Simulation summary

| crystal | case | theory | remark | orders of magnitude by which uptake on W(110) is faster than on SiO2 at 150 °C |
|---|---|---|---|---|
| clean W(110) compared with amorphous SiO2 with an OH density of 4.1 nm⁻² | initial uptake of methoxo(methyl)bis(methylcyclopentadienyl)hafnium after the inhibitor aniline (100 Pa; a layer with a one-molecule gap in each cell wherever it stays), gas-phase precursor at a pressure of 10 Pa | transition-state theory on r2SCAN+rVV10 (no better than guessing on published processes) | this method missed its lab check on sticking probabilities; first steps on ideal surfaces, not a film's selectivity; one patch of a glass that a learned potential made; the reference surface relaxed to a lower form; the slab has a lower form; this approach missed its lab check on selectivity; uptake on W(110) is rough | 0.1 |